Computed values

formula  symmetry  system  theory  remark  result
LaScNi2Si2 (lanthanum scandium nickel silicide)  P-3m1  -  r2SCAN  -  total e–ph coupling constant 0.39; share of the total EPC constant due to the three lowest-frequency phonon branches 37 %; superconducting critical temperature T_c 0.25 K; superconducting Tc from anisotropic theory 0.31 K; McMillan T_c 0.28 K; T_c^AD 0.29 K
SrGa2(P2O7)2  P-1  electrons  HSE06 with spin–orbit coupling  -  S at carrier concentration 1e+18 cm⁻³ and T = 300 K -404 μV K⁻¹; S at carrier concentration 1e+19 cm⁻³ and T = 300 K -213 μV K⁻¹; S at carrier concentration 1e+20 cm⁻³ and T = 300 K -69 μV K⁻¹
SiSe2  I-42d  -  r²SCAN+rVV10 and r²SCAN  -  Frohlich constant for electrons 0.601; e⁻ polaron binding energy 24 meV; polaron-renormalized electron effective mass 0.56 m0; averaged LO-phonon energy E_LO 40 meV
NaCoPO4  P21/c  -  r²SCAN+U  -  one-dimensional rms displacement of Na atoms at 0 K 0.067 Å; one-dimensional rms displacement of Co atoms at 0 K 0.045 Å; one-dimensional rms displacement of P atoms at 0 K 0.044 Å; one-dimensional rms displacement of O atoms at 0 K 0.065 Å
lanthanum yttrium oxide  C2  -  r2SCAN  -  stiffness matrix element C11 199 GPa; stiffness matrix element C12 100 GPa; stiffness matrix element C13 89.2 GPa; stiffness matrix element C22 184 GPa; stiffness matrix element C23 103 GPa; stiffness matrix element C33 202 GPa
dravite tourmaline NaMg3Al6Si6O18(BO3)3(OH)4  -  -  r2SCAN  -  wavenumber of the most intense infrared band 976 1/cm; integrated intensity of the strongest infrared absorption band 4882 km/mol; summed IR intensity ΣI_IR 39198 km/mol; highest polar longitudinal optical phonon frequency 3952 1/cm
manganese(II) arsenate  P21/c  -  r²SCAN+U  without LO-TO splitting  maximum zone-center phonon frequency (no LO-TO splitting) 883 1/cm
K(NH3)2NH2  C2221  electrons  r²SCAN with spin–orbit coupling  -  maximum S²σ/τ at 300 K 2.9 ×10¹⁰ W/(m K² s); maximum S²σ/τ at 600 K 7.9 ×10¹⁰ W/(m K² s); maximum S²σ/τ at 900 K 14 ×10¹⁰ W/(m K² s)
Ba3GeO  Imma  -  r²SCAN+rVV10  has imaginary modes; without LO-TO splitting  maximum zone-center phonon frequency (no LO-TO splitting) 314 1/cm
CdZnSe2 (cadmium zinc selenide)  P3m1  p-type transport  r²SCAN with spin–orbit coupling  -  (PF/τ)_max (300 K, abs(S) ≥ 100 μV/K) 4.5 ×10¹⁰ W/(m K² s)
laitakarite (Bi4Se3)  -  -  r²SCAN+rVV10  -  one-dimensional rms displacement of Bi atoms at 0 K 0.038 Å; one-dimensional rms displacement of Se atoms at 0 K 0.046 Å
ScPSe2S2  P-1  T = 600 K  r²SCAN+rVV10  -  cubic anharmonicity of the forces at classical thermal amplitudes as a percentage of the harmonic term 23; percentage contribution of four-phonon processes to the scattering of heat-carrying phonons 13; tunnelling contribution as a percentage of thermal conductivity 15
Ag2InGaO4 (silver indium gallium oxide)  P-3m1  -  r2SCAN  -  rms displacement of Ag along c at 298 K 0.073 Å; rms displacement of Ag perpendicular to c at 298 K 0.117 Å; rms displacement of In along c at 298 K 0.088 Å; rms displacement of In perpendicular to c at 298 K 0.065 Å; rms displacement of Ga along c at 298 K 0.080 Å; rms displacement of Ga perpendicular to c at 298 K 0.072 Å
MgSc2O4 (magnesium scandium oxide)  Fd-3m  electrons as charge carriers  HSE06 with spin–orbit coupling  -  S at carrier concentration 1e+18 cm⁻³ and T = 600 K -629 μV K⁻¹; S at carrier concentration 1e+19 cm⁻³ and T = 600 K -432 μV K⁻¹; S at carrier concentration 1e+20 cm⁻³ and T = 600 K -239 μV K⁻¹; S at carrier concentration 1e+21 cm⁻³ and T = 600 K -86 μV K⁻¹
GeSb4S7  P21/m  -  r²SCAN and r²SCAN+rVV10  -  highest polar longitudinal optical phonon frequency 350 1/cm
Sc5Ti3N8 (scandium titanium nitride)  R-3m  -  r2SCAN  -  phonon cut-off frequency ν_max 686 1/cm; DOS-weighted average phonon frequency ω_av 393 1/cm; Debye temperature from the mean phonon frequency 753 K; largest phonon DOS gap 0 1/cm; zero-point energy 73.0 meV atom⁻¹; specific heat at constant volume at 298 K 0.613 kJ/(kg K)